| Compound | Space group | Case | Functional | Remark | Result |
|---|---|---|---|---|---|
| a-Si<sub>3</sub>N<sub>4</sub> carrying 4.3 F and 4.3 NH per square nanometre | - | C atom (bonded to 3 H and C) of intact adsorbed EtOH, coverage 0.86 per nm² | r2SCAN ΔSCF on r2SCAN+rVV10 geometries | its lab check passed, but had no case like this; one small patch, and a learned potential made the glass; the surface is metastable, as it has a lower form | C 1s binding energy (referenced to the vacuum level of the adsorbate-free surface, calibrated to one measured line) 290.77 eV |
| cyclic C(CHCH<sub>2</sub>)CCHCHCH adsorbed on Al-terminated NiAl(100) | - | - | r2SCAN+rVV10//rev-vdW-DF2 | the same calculation in rev-vdW-DF2 missed its lab check | formation energy w.r.t. CH<sub>4</sub>(g) + H<sub>2</sub>(g) 6.81 eV |
| amorphous In-Zn oxide (In:Zn = 2:1) | - | O atom (bonded to 3 In and 1 Zn; 3.90 Å from the defect) at an O vacancy holding two H (charge 0; as two H on metals; the missing O was bonded to 4 In; nearest metals In at 1.9 Å, In at 2.1 Å, In at 2.4 Å, In at 2.6 Å and In at 3.4 Å) | HSE06 on r2SCAN geometries | such values missed their lab check; a learned potential made the glass | ¹⁷O NMR quadrupolar coupling parameter C_Q 3.82 MHz |
| rutile TiO<sub>2</sub> | - | titanium-site rhenium | r2SCAN with HSE06 band edges | a charge may not be stable; a further charge may be stable | lowest value of q among the stable charge states -3 e |
| 2H-WSe<sub>2</sub> | - | selenium-site phosphorus, 2H polytype, at the measured lattice, charge 0, C3v symmetry | RPBE | - | interatomic distance d_P–W from the defect P, averaged over 3 adjacent W atoms 2.419 Å |
| Ir(111) with no preadsorbed species | - | band of the Ir-O stretch of O bonded to Ir and Mo (2 modes per cell) at the reacting site after the step MoO2Cl2 → MoO2Cl* + Cl*, 1.0 nm² cell | r2SCAN+rVV10 | not checked against measurements; the product may have lower forms | infrared intensity per cell for polarization perpendicular to the surface 0.6 km/mol |
| Ta_Ni substitutional defect in amorphous Ni<sub>60</sub>Nb<sub>40</sub> | - | mean over sites | PBEsol on r2SCAN geometries | not checked against measurements; a learned potential made the glass; only 2 sites gave a value | E<sub>f</sub> of the substitutional defect relative to bulk Ta and bulk Ni 1.05 eV |
| β-Ga<sub>2</sub>O<sub>3</sub> | - | missing gallium atom next to an interstitial hydrogen atom, on the Ga site with 4 O neighbours at a mean 1.84 Å, net spin 2 μB at charge +2 and 1 μB at charge +1 | DFT-r2SCAN | the same atoms are lower as another defect; such values missed their lab check | relaxation energy in charge state +1, from the equilibrium geometry of charge state +2 2.21 eV |
| Mo diffusion along the coincident-site Ru(0001)/TiN(111) heterointerface (N-terminated TiN) | - | matched at 16:13 surface cells, rotated by 13.9°, TiN strained by 0.3% and 0.3% | RPBE | the same calculation in r2SCAN missed its lab check; an idealized interface | ΔE for moving the solute from its most stable bulk Ru site to the segregation site (negative = downhill) -0.95 eV |
| clean (100) surface of TiN | - | one impact of a neutral 25 eV H atom, incident along the normal, on a line that passes 1.08 Å from N at the top and 1.12 Å from Ti 0.2 Å below the top, slab at 0 K, at the moment of the greatest force on the projectile | DFT-r2SCAN | not checked against measurements; one trajectory, not a mean; leaves out the loss to the electrons, which may be larger | system potential energy measured from that of the unperturbed target and the free projectile 19.43 eV |
| gaseous Zr(NHMe)(NMe2)3 | - | name: tris(dimethylamido)(methylamido)zirconium | ωB97X-D3(BJ) | - | zero-point energy 8.128 eV |
| fluorinated monoclinic HfO2(-111), with 18.3 F per nm² | - | surface Hf atom (bonded to 4 F and 4 O; 2.2 Å below the adsorbate-free surface's top heavy atom) beside intact adsorbed PH3, coverage 0.76 per nm² | r2SCAN+rVV10 | the surface is metastable, as it has a lower form; a bond of the surface opens | smallest bonded Hf–F distance 1.90 Å; largest bonded Hf–F distance 2.22 Å; smallest bonded Hf–O distance 2.10 Å; largest bonded Hf–O distance 2.40 Å |
| (0001) face of hexagonal-phase La<sub>2</sub>O<sub>3</sub> after hydroxylation, with OH at an areal density of 10.0 nm⁻² | - | surface O atom (bonded to 5 La; 3.3 Å below the adsorbate-free surface's top heavy atom) beside the adsorbed product of the step O-AlCl2* + H2O → O-AlCl(OH)* + HCl (earlier: AlCl3 monomer binds at O-H and loses Cl as HCl), coverage 0.83 per nm² | r2SCAN on r2SCAN+rVV10 geometries | one of several forms of this termination; the surface is metastable, as it has a lower form; the product may have lower forms | Bader effective charge of oxygen in the ground state -1.40 e |
| amorphous In-Ga-O with In:Ga = 3:1 | - | O atom (bonded to 4 In; 1.82 Å from the defect) at interstitial H (charge -1; as a hydroxyl; nearest metals In at 2.6 Å, In at 2.6 Å, In at 2.7 Å, In at 2.7 Å and In at 3.1 Å) | HSE06 on r2SCAN geometries | such values missed their lab check; a learned potential made the glass; metals trap two of the electrons, and in HSE06 such forms are almost never as stable as charge +1; includes a lasting rearrangement of the glass | ¹⁷O NMR quadrupolar coupling parameter C_Q -2.84 MHz |
| O diffusion into the Ni/Si-terminated NiSi(010) surface | - | axes b < a < c, the most weakly bound atom of an adsorbed layer of 5.2 O atoms/nm² (3 per cell), with the others left on the surface, from its most stable site up to 2.15 Å deep to that 2.15 to 4.3 Å deep | RPBE on rescaled rev-vdW-DF2 geometries | not checked against measurements; a whole plane shifted sideways, so it may depend on the slab's size; metastable, as a structure with a displaced host atom lies lower; the saddle leads to a state with a displaced host atom; not the effective barrier, as the route passes a lower minimum that would trap the atom | E<sub>TS</sub> − E<sub>IS</sub> without zero-point energy 1.63 eV |
| SiHCl<sub>3</sub>* → SiCl<sub>3</sub>* + H* on NbSi<sub>2</sub>(10-12), Si-terminated, 3.9 N(CH<sub>3</sub>)<sub>2</sub> nm⁻² precoverage | - | 1.53 nm² cell | harmonic transition-state theory on RPBE//rev-vdW-DF2 | the surface itself rearranges; the barrier may be too low, as DFT didn't follow the whole path; may be too fast, as any rise to the separated fragments isn't counted; the reactant is unbound in this method, so this means little | log10 k<sub>f</sub>(200 °C) in s⁻¹ -1.5; log10 k<sub>f</sub>(300 °C) in s⁻¹ 1.0; log10 k<sub>f</sub>(400 °C) in s⁻¹ 2.7 |
| reaction Rh(CH2CHCHCH2)(Cp)* → Rh(CH2CHCHCH2)* + (Cp)* on Rh(111) precovered with 1.9 (Cp) per nm² | - | 1.57 nm² cell | r2SCAN+rVV10//rev-vdW-DF2 | the same calculation in rev-vdW-DF2 missed its lab check on clean surfaces' barriers; an adsorbate's ring lies on the surface, and has nearly left its metal; an adsorbed state may be short-lived; no saddle, as the path falls straight to the products; the slab's lower magnetic state isn't used; the top lies below the separated reactants or products | energy of the highest point on the proposed path relative to the adsorbed reactant -0.10 eV |
| (0001) facet of hexagonal wurtzite ZnO hydroxylated to 5.6 bridging OH sites per nm² | - | band of the O-H stretch of OH bonded to three Zn (3 modes per cell) at the reacting site before the step O-H* + HfCl4 → O-HfCl3* + HCl, 1.1 nm² cell | DFT-PBEsol | such values missed their lab check in r2SCAN+rVV10; the slab has an unscreened polarization field | intensity-weighted centroid of the harmonic frequencies 3704 1/cm |
| reactant complex of the gas-phase ligand exchange Ti(CH3)2Cp2 + AlH3 → TiH(CH3)2Cp + AlH2Cp | - | singlet | ωB97X-D3(BJ) | - | Al–C separation for the bond created by the reaction 3.13 Å; Mayer bond order of the Al–C bond formed in the reaction 0.00 |
| ZB GaAs | - | gallium-site osmium, charge 0, spin 1/2, about C3v symmetry | r2SCAN on HSE06 geometries | sensitive to the k-mesh | summed spin population Σρ(As) 0.28 electrons; summed spin population Σρ(Ga) 0.23 electrons; summed spin population Σρ(Os) 0.50 electrons |
| amorphous Ga-Zn oxide (Ga:Zn = 1:2) | - | O atom (bonded to 2 Ga and 1 Zn; 3.27 Å from the defect) at interstitial H (charge -1; as a hydroxyl; nearest metals Ga at 2.4 Å, Ga at 2.5 Å, Zn at 2.8 Å, Ga at 2.8 Å and Zn at 3.3 Å) | LAK on r2SCAN geometries | such values missed their lab check; a learned potential made the glass; it may ionize in a larger cell; metals trap two of the electrons, and in HSE06 such forms are almost never as stable as charge +1; includes a lasting rearrangement of the glass | ¹⁷O NMR quadrupolar coupling parameter C_Q 4.07 MHz |
| orthorhombic Ni<sub>2</sub>Si | No. 62 | vanadium diffusion via vacancies, on Ni's site, paired with a vacancy of Ni, axes b < a < c | RPBE on r2SCAN geometries | - | m_V at the TS 0.62 Bohr magnetons |
| gas-phase oxygen atom transfer (OAT) reaction of IrH(PF<sub>3</sub>)<sub>3</sub> with N<sub>2</sub>O forming IrH(O)(PF<sub>3</sub>)<sub>3</sub> and N<sub>2</sub> | - | - | ωB97X-D3(BJ) | - | Ir partial charge in the first reactant (Hirshfeld scheme) -0.23 e; second reactant's reacting N–O bond length 1.18 Å; N–O Mayer bond order in the second reactant (reacting bond) 1.74; q<sub>Hirshfeld</sub>(N) at the reaction site in reactant 2 0.22 e |
| amorphous Ga-Zn-O with Ga:Zn = 1:5 | - | O atom (bonded to 1 Ga and 2 Zn; 3.09 Å from the defect) at an O vacancy holding two H (charge +2; as one H on metal and a hydroxyl; the missing O was bonded to 4 Zn; nearest metals Zn at 1.9 Å, Zn at 2.0 Å, Zn at 2.4 Å, Zn at 2.7 Å and Zn at 3.5 Å) | HSE06 on r2SCAN geometries | such values missed their lab check; a learned potential made the glass | ¹⁷O NMR quadrupolar coupling parameter C_Q 5.53 MHz |
| tetragonal Pt<sub>2</sub>Si | No. 139 | freestanding 1.89 nm (001) film, 13 atomic layers, both faces Si-terminated | PBEsol on rescaled r2SCAN geometries | not checked against measurements | energy ΔE above the bulk crystal at T = 0 K with diamond-phase Si as the reservoir for atoms in excess of stoichiometry 0.115 eV/atom; excess energy normalized by nominal surface area (T = 0 K, extra atoms referred to diamond-phase Si) 1.13 J/m2 |
| amorphous 1:3:6 indium-gallium-zinc oxide | - | H atom (neighbours Zn at 1.57 Å (which has 3 O), Zn at 1.88 Å (4 O); nearest O at 2.35 and 2.83 Å) at interstitial H (charge -1; as H on metal; nearest metals Zn at 1.6 Å, Zn at 1.9 Å, Zn at 2.7 Å, Ga at 2.9 Å and Zn at 3.3 Å) | LAK on r2SCAN geometries | such values missed their lab check, which had only other elements; a learned potential made the glass; usually not the lowest form at this charge; includes a lasting rearrangement of the glass | ²H quadrupolar coupling constant (C_Q) 0.068 MHz; quadrupolar asymmetry parameter η<sub>Q</sub> 0.32 |
| monoclinic As<sub>2</sub>Se<sub>3</sub> | No. 12 | interstitial platinum atom | DFT-HSE06 | - | d<sub>min</sub>(Pt–As), q = +2 2.32 Å; d<sub>min</sub>(Pt–As), q = 0 2.37 Å; d<sub>min</sub>(Pt–Se), q = -2 2.42 Å |
| zircon-type ZrSiO<sub>4</sub> | - | oxygen-site nitrogen next to silicon-site phosphorus, in its lowest form at each charge | DD-r2SCAN | not checked against measurements | ΔV<sub>rel</sub> (q = -2, E<sub>F</sub> = E<sub>V</sub>) 8.2 Å^3; V<sub>rel</sub> (q = -2, E<sub>F</sub> = CBM) -0.4 Å^3; slope of defect formation energy vs. (001) biaxial tensile strain, charge state -2, Fermi level at VBM -40 meV/%; lowest slope of formation energy vs. tensile strain among defect orientations, uniaxial stress along [100], charge -2, Fermi level at the valence band maximum -26 meV/%; maximum strain derivative of the defect formation energy over orientations, uniaxial tension along [100], charge state -2, Fermi level at the VBM -12 meV/% |
| SiH<sub>2</sub>Cl<sub>2</sub>* on NiSi<sub>2</sub>(111) (Si-terminated) with 15.6 Ni per nm² pre-adsorbed | - | 1.15 nm² cell | RPBE//rev-vdW-DF2 | the same calculation in rev-vdW-DF2 missed its lab check on clean surfaces; an adsorbed state may be short-lived; it may split as it lands; it binds differently on the clean surface | weakening of adsorption relative to the clean surface (positive if weaker) -1.04 eV |
| clean (10-10) surface of AlN | - | surface Al atom (bonded to 3 N, and to O of the adsorbate; level with the adsorbate-free surface's top heavy atom) beside reacted AlMe2(OiPr) (split into C4H10AlO (on Al and N) and CH3 (on Al)), coverage 0.59 per nm² | HSE06 ΔSCF on r2SCAN+rVV10 geometries | its lab check passed, but had no case like this; other products may be lower | Al 2p3/2 relative binding energy (substrate line set to zero) 0.45 eV |
| amorphous In-Zn-O with In:Zn = 1:5 | - | Zn atom (bonded to 4 O; 3.83 Å from the defect) at an O vacancy (charge +2; the missing O was bonded to 2 In and 2 Zn; nearest metals Zn at 2.0 Å, In at 2.4 Å, Zn at 2.6 Å, In at 2.9 Å and Zn at 3.3 Å) | LAK on r2SCAN geometries | such values missed their lab check; a learned potential made the glass | zinc-67 quadrupolar coupling C_Q 21.0 MHz |
| 4H-SiC | No. 186 | silicon-on-carbon antisite next to a missing carbon atom, on the quasi-cubic site of C and the quasi-cubic site of C, net spin 0 μB at charge +2 and 1 μB at charge +1 | DD-r2SCAN | such values missed their lab check | vertical emission energy for recombination of a conduction band electron with the defect in charge state +2 1.65 eV; Franck-Condon photoionization energy for electron release from charge +1 2.74 eV; vertical emission energy for radiative capture of a hole by the defect in charge state +1 0.76 eV; vertical optical ionization energy, hole to the valence band, initial charge state +2 1.85 eV |